Q: What does DFT-r2SCAN give for a Ga atom (neighbours O at 1.86, 1.89, 1.93, 1.98 and 2.14 Å; nearest metal Ga at 2.73 Å; 2.39 Å from the defect) at an O vacancy holding two H (charge +1; as two H on metals; the missing O was bonded to 2 Ga and 2 Zn; nearest metals Ga at 2.0 Å, Zn at 2.0 Å, Zn at 2.3 Å, Ga at 2.4 Å and Ga at 3.3 Å) in amorphous Ga-Zn oxide (Ga:Zn = 5:1) (remark: a learned potential made the glass; this method's Ga and In couplings were 30 to 70% too small in two measured radicals; the isotropic part lacks core polarization; this form is never the stable one in HSE06)?
A: The isotropic component of the ⁶⁹Ga hyperfine coupling tensor is -54.4 MHz, the principal value of A(⁶⁹Ga) with the smallest magnitude is -53.2 MHz, the ⁶⁹Ga HFC tensor principal value of intermediate magnitude is -53.9 MHz and the largest-magnitude principal value of the ⁶⁹Ga hyperfine tensor is -56.0 MHz.

Task: estimate the LAK on r2SCAN geometries result for a Ga atom (neighbours O at 1.83, 1.88 and 1.90 Å; H at 1.61 Å; nearest metal Zn at 2.86 Å; 1.61 Å from the defect) at an O vacancy holding one H (charge 0; as H on metal; the missing O was bonded to 2 Ga and 2 Zn; nearest metals Ga at 1.8 Å, Ga at 1.8 Å, Zn at 2.3 Å, Zn at 2.3 Å and Zn at 3.5 Å) in amorphous gallium zinc oxide with an atomic Ga:Zn ratio of 1:1 (remark: not checked against measurements; a learned potential made the glass; the isotropic part lacks core polarization; this form is never the stable one in HSE06).
Answer: isotropic component of the ⁶⁹Ga hyperfine coupling tensor -33.2 MHz, principal value of A(⁶⁹Ga) with the smallest magnitude -18.4 MHz, ⁶⁹Ga HFC tensor principal value of intermediate magnitude -40.4 MHz and largest-magnitude principal value of the ⁶⁹Ga hyperfine tensor -40.9 MHz

Task: estimate the DFT-r2SCAN result for a Ga atom (neighbours O at 1.80, 1.87 and 1.92 Å; H at 1.58 Å; nearest metal Zn at 2.93 Å; 1.58 Å from the defect) at an O vacancy holding one H (charge 0; as H on metal; the missing O was bonded to 3 In and 1 Ga; nearest metals Ga at 2.2 Å, In at 2.4 Å, In at 2.5 Å, In at 2.6 Å and Zn at 3.1 Å) in amorphous In-Ga-Zn oxide (In:Ga:Zn = 1:2:1) (remark: not checked against measurements; a learned potential made the glass; it may ionize in a larger cell; this method's Ga and In couplings were 30 to 70% too small in two measured radicals; the isotropic part lacks core polarization; this form is never the stable one in HSE06).
Answer: isotropic component of the ⁶⁹Ga hyperfine coupling tensor 63.2 MHz, principal value of A(⁶⁹Ga) with the smallest magnitude 57.7 MHz, ⁶⁹Ga HFC tensor principal value of intermediate magnitude 58.3 MHz and largest-magnitude principal value of the ⁶⁹Ga hyperfine tensor 73.5 MHz

Task: estimate the LAK on r2SCAN geometries result for a Ga atom (neighbours O at 1.85, 1.86 and 1.87 Å; nearest metal Zn at 3.05 Å; 1.67 Å from the defect) with the most spin in its sphere at an O vacancy (charge +1; the missing O was bonded to 1 Ga and 2 Zn; nearest metals Ga at 1.7 Å, Zn at 1.9 Å, Zn at 2.0 Å, Ga at 3.1 Å and Zn at 3.2 Å) in amorphous gallium zinc oxide with an atomic Ga:Zn ratio of 1:5 (remark: not checked against measurements; a learned potential made the glass; the isotropic part lacks core polarization; this form is never the stable one in HSE06).
Answer: isotropic component of the ⁶⁹Ga hyperfine coupling tensor 1407 MHz, principal value of A(⁶⁹Ga) with the smallest magnitude 1341 MHz, ⁶⁹Ga HFC tensor principal value of intermediate magnitude 1343 MHz and largest-magnitude principal value of the ⁶⁹Ga hyperfine tensor 1537 MHz

Task: estimate the DFT-r2SCAN result for a Ga atom (neighbours O at 1.84, 1.86 and 1.88 Å; nearest metal Zn at 2.62 Å; 2.4 Å from the defect) with the most spin in its sphere at an O vacancy holding one H (charge 0; as H on metal; the missing O was bonded to 2 Ga and 1 Zn; nearest metals Zn at 1.8 Å, Ga at 1.8 Å, Ga at 2.4 Å, Ga at 3.0 Å and Ga at 3.3 Å) in amorphous gallium zinc oxide with an atomic Ga:Zn ratio of 2:1 (remark: not checked against measurements; a learned potential made the glass; this method's Ga and In couplings were 30 to 70% too small in two measured radicals; the isotropic part lacks core polarization; this form is never the stable one in HSE06).
Answer: isotropic component of the ⁶⁹Ga hyperfine coupling tensor 1687 MHz, principal value of A(⁶⁹Ga) with the smallest magnitude 1622 MHz, ⁶⁹Ga HFC tensor principal value of intermediate magnitude 1625 MHz and largest-magnitude principal value of the ⁶⁹Ga hyperfine tensor 1815 MHz

Task: estimate the HSE06 on r2SCAN geometries result for a Ga atom (neighbours O at 1.88, 1.90, 1.97, 1.98 and 2.04 Å; nearest metal Ga at 2.89 Å; 2.86 Å from the defect) at interstitial H (charge 0; as H on metal; nearest metals Ga at 2.2 Å, Ga at 2.9 Å, In at 3.1 Å, Ga at 3.3 Å and Ga at 3.3 Å) in amorphous indium gallium oxide with an atomic In:Ga ratio of 1:5 (remark: a learned potential made the glass; the structure isn't a minimum in HSE06; this method's Ga and In couplings were 30 to 70% too small in two measured radicals; the isotropic part lacks core polarization; this form is never the stable one in HSE06).
Answer: isotropic component of the ⁶⁹Ga hyperfine coupling tensor -12.2 MHz, principal value of A(⁶⁹Ga) with the smallest magnitude -11.4 MHz, ⁶⁹Ga HFC tensor principal value of intermediate magnitude -12.5 MHz and largest-magnitude principal value of the ⁶⁹Ga hyperfine tensor -12.6 MHz

Q: What does DFT-r2SCAN give for a Ga atom (neighbours O at 1.81, 1.82 and 1.85 Å; nearest metal Zn at 3.15 Å; 1.86 Å from the defect) with the most spin in its sphere at an O vacancy (charge +1; the missing O was bonded to 1 In, 1 Ga and 1 Zn; nearest metals Ga at 1.9 Å, In at 2.1 Å, Zn at 2.7 Å, Zn at 2.8 Å and Zn at 3.4 Å) in reduced-density amorphous InGaZnO4 (ρ = 5.53 g cm⁻³) (remark: not checked against measurements; a learned potential made the glass; it may ionize in a larger cell; this method's Ga and In couplings were 30 to 70% too small in two measured radicals; the isotropic part lacks core polarization; this form is never the stable one in HSE06)?
A: The isotropic component of the ⁶⁹Ga hyperfine coupling tensor is 1020 MHz, the principal value of A(⁶⁹Ga) with the smallest magnitude is 974 MHz, the ⁶⁹Ga HFC tensor principal value of intermediate magnitude is 977 MHz and the largest-magnitude principal value of the ⁶⁹Ga hyperfine tensor is 1110 MHz.

Task: estimate the DFT-r2SCAN result for a Ga atom (neighbours O at 1.87, 1.91 and 1.92 Å; H at 2.16 Å; nearest metal Ga at 2.81 Å; 1.84 Å from the defect) with the most spin in its sphere at an O vacancy holding one H (charge 0; as H on metal; the missing O was bonded to 3 Ga; nearest metals Ga at 1.8 Å, Ga at 1.9 Å, Ga at 2.1 Å, Ga at 3.1 Å and Ga at 3.3 Å) in amorphous Ga2O3 (remark: not checked against measurements; a learned potential made the glass; this method's Ga and In couplings were 30 to 70% too small in two measured radicals; the isotropic part lacks core polarization; this form is never the stable one in HSE06).
Answer: isotropic component of the ⁶⁹Ga hyperfine coupling tensor 2356 MHz, principal value of A(⁶⁹Ga) with the smallest magnitude 2302 MHz, ⁶⁹Ga HFC tensor principal value of intermediate magnitude 2305 MHz and largest-magnitude principal value of the ⁶⁹Ga hyperfine tensor 2461 MHz

Q: What does DFT-r2SCAN give for a Ga atom (neighbours O at 1.86, 1.89, 2.01 and 2.07 Å; nearest metal Zn at 2.84 Å; 1.97 Å from the defect) with the most spin in its sphere at an O vacancy (charge +1; the missing O was bonded to 1 Ga and 3 Zn; nearest metals Ga at 2.0 Å, Zn at 2.1 Å, Zn at 2.3 Å, Zn at 2.4 Å and Zn at 3.5 Å) in amorphous gallium zinc oxide with an atomic Ga:Zn ratio of 1:2 (remark: not checked against measurements; a learned potential made the glass; this method's Ga and In couplings were 30 to 70% too small in two measured radicals; the isotropic part lacks core polarization; this form is never the stable one in HSE06)?
A: The isotropic component of the ⁶⁹Ga hyperfine coupling tensor is 1514 MHz, the principal value of A(⁶⁹Ga) with the smallest magnitude is 1469 MHz, the ⁶⁹Ga HFC tensor principal value of intermediate magnitude is 1471 MHz and the largest-magnitude principal value of the ⁶⁹Ga hyperfine tensor is 1600 MHz.

Task: estimate the HSE06 on r2SCAN geometries result for a Ga atom (neighbours O at 1.82, 1.83 and 1.90 Å; H at 1.63 Å; nearest metal In at 3.04 Å; 1.63 Å from the defect) at an O vacancy holding one H (charge 0; as H on metal; the missing O was bonded to 2 In and 1 Ga; nearest metals In at 1.7 Å, In at 2.0 Å, Ga at 2.2 Å, Zn at 3.4 Å and Zn at 3.5 Å) in amorphous In-Ga-Zn-O (In:Ga:Zn = 1:3:2) (remark: not checked against measurements; a learned potential made the glass; this method's Ga and In couplings were 30 to 70% too small in two measured radicals; the isotropic part lacks core polarization; this form is never the stable one in HSE06).
Answer: isotropic component of the ⁶⁹Ga hyperfine coupling tensor 163 MHz, principal value of A(⁶⁹Ga) with the smallest magnitude 148 MHz, ⁶⁹Ga HFC tensor principal value of intermediate magnitude 150 MHz and largest-magnitude principal value of the ⁶⁹Ga hyperfine tensor 192 MHz

Q: What does DFT-r2SCAN give for a Ga atom (neighbours O at 1.85, 1.88, 1.92 and 2.02 Å; H at 1.85 Å; nearest metal Zn at 2.86 Å; 1.85 Å from the defect) at an O vacancy holding one H (charge 0; as H on metal; the missing O was bonded to 1 In, 1 Ga and 2 Zn; nearest metals Zn at 1.7 Å, Zn at 1.9 Å, Ga at 2.2 Å, In at 2.3 Å and Zn at 2.8 Å) in amorphous In-Ga-Zn-O (In:Ga:Zn = 1:3:6) (remark: not checked against measurements; a learned potential made the glass; it may ionize in a larger cell; this method's Ga and In couplings were 30 to 70% too small in two measured radicals; the isotropic part lacks core polarization; this form is never the stable one in HSE06)?
A: The isotropic component of the ⁶⁹Ga hyperfine coupling tensor is 213 MHz, the principal value of A(⁶⁹Ga) with the smallest magnitude is 199 MHz, the ⁶⁹Ga HFC tensor principal value of intermediate magnitude is 199 MHz and the largest-magnitude principal value of the ⁶⁹Ga hyperfine tensor is 240 MHz.

Task: estimate the DFT-r2SCAN result for a Ga atom (neighbours O at 1.83, 1.85 and 1.88 Å; nearest metal Ga at 2.97 Å; 1.94 Å from the defect) with the most spin in its sphere at an O vacancy (charge +1; the missing O was bonded to 1 Ga and 2 Zn; nearest metals Ga at 1.9 Å, Zn at 2.1 Å, Zn at 2.5 Å, Zn at 3.2 Å and Ga at 3.3 Å) in amorphous In-Ga-Zn-O (In:Ga:Zn = 1:1:2) (remark: not checked against measurements; a learned potential made the glass; this method's Ga and In couplings were 30 to 70% too small in two measured radicals; the isotropic part lacks core polarization; this form is never the stable one in HSE06).
Answer: isotropic component of the ⁶⁹Ga hyperfine coupling tensor 1884 MHz, principal value of A(⁶⁹Ga) with the smallest magnitude 1816 MHz, ⁶⁹Ga HFC tensor principal value of intermediate magnitude 1817 MHz and largest-magnitude principal value of the ⁶⁹Ga hyperfine tensor 2020 MHz

Task: estimate the DFT-r2SCAN result for a Ga atom (neighbours O at 1.81, 1.82 and 1.93 Å; nearest metal Zn at 2.96 Å; 1.62 Å from the defect) with the most spin in its sphere at an O vacancy (charge +1; the missing O was bonded to 2 Ga and 1 Zn; nearest metals Ga at 1.6 Å, Zn at 1.8 Å, Ga at 2.0 Å, Ga at 3.3 Å and Ga at 3.4 Å) in amorphous In-Ga-Zn oxide (In:Ga:Zn = 1:1:4) (remark: not checked against measurements; a learned potential made the glass; it may ionize in a larger cell; this method's Ga and In couplings were 30 to 70% too small in two measured radicals; the isotropic part lacks core polarization; this form is never the stable one in HSE06).
Answer: isotropic component of the ⁶⁹Ga hyperfine coupling tensor 1338 MHz, principal value of A(⁶⁹Ga) with the smallest magnitude 1284 MHz, ⁶⁹Ga HFC tensor principal value of intermediate magnitude 1287 MHz and largest-magnitude principal value of the ⁶⁹Ga hyperfine tensor 1444 MHz

Task: estimate the HSE06 on r2SCAN geometries result for a Ga atom (neighbours O at 1.84, 1.87 and 1.88 Å; nearest metal In at 3.03 Å; 1.68 Å from the defect) with the most spin in its sphere at an O vacancy (charge +1; the missing O was bonded to 2 Ga and 1 Zn; nearest metals Ga at 1.7 Å, Zn at 2.0 Å, Ga at 2.3 Å, Zn at 3.0 Å and In at 3.1 Å) in amorphous In-Ga-Zn-O (In:Ga:Zn = 2:1:2) (remark: not checked against measurements; a learned potential made the glass; it may ionize in a larger cell; this method's Ga and In couplings were 30 to 70% too small in two measured radicals; the isotropic part lacks core polarization; this form is never the stable one in HSE06).
Answer: isotropic component of the ⁶⁹Ga hyperfine coupling tensor 2198 MHz, principal value of A(⁶⁹Ga) with the smallest magnitude 2131 MHz, ⁶⁹Ga HFC tensor principal value of intermediate magnitude 2134 MHz and largest-magnitude principal value of the ⁶⁹Ga hyperfine tensor 2329 MHz

Q: What does LAK on r2SCAN geometries give for a Ga atom (neighbours O at 1.82, 1.84 and 1.87 Å; nearest metal Zn at 3.10 Å; 1.91 Å from the defect) with the most spin in its sphere at an O vacancy (charge +1; the missing O was bonded to 2 In and 2 Ga; nearest metals Ga at 1.9 Å, In at 2.3 Å, Ga at 2.5 Å, In at 2.8 Å and In at 3.6 Å) in amorphous In-Ga-Zn-O (In:Ga:Zn = 2:3:1) (remark: not checked against measurements; a learned potential made the glass; it may ionize in a larger cell; the isotropic part lacks core polarization; this form is never the stable one in HSE06)?
A: The isotropic component of the ⁶⁹Ga hyperfine coupling tensor is 1814 MHz, the principal value of A(⁶⁹Ga) with the smallest magnitude is 1745 MHz, the ⁶⁹Ga HFC tensor principal value of intermediate magnitude is 1746 MHz and the largest-magnitude principal value of the ⁶⁹Ga hyperfine tensor is 1952 MHz.

Q: What does HSE06 on r2SCAN geometries give for a Ga atom (neighbours O at 1.91, 1.92, 1.94, 1.99, 2.11 and 2.26 Å; nearest metal Ga at 3.08 Å; 4.85 Å from the defect) at an O vacancy (charge +1; the missing O was bonded to 1 In, 2 Ga and 1 Zn; nearest metals Ga at 1.7 Å, Zn at 2.0 Å, Ga at 2.3 Å, In at 2.4 Å and Ga at 3.5 Å) in amorphous In-Ga-Zn-O (In:Ga:Zn = 1:4:1) (remark: not checked against measurements; a learned potential made the glass; this method's Ga and In couplings were 30 to 70% too small in two measured radicals; the isotropic part lacks core polarization; this form is never the stable one in HSE06)?
A: The isotropic component of the ⁶⁹Ga hyperfine coupling tensor is 37.6 MHz, the principal value of A(⁶⁹Ga) with the smallest magnitude is 36.0 MHz, the ⁶⁹Ga HFC tensor principal value of intermediate magnitude is 36.3 MHz and the largest-magnitude principal value of the ⁶⁹Ga hyperfine tensor is 40.3 MHz.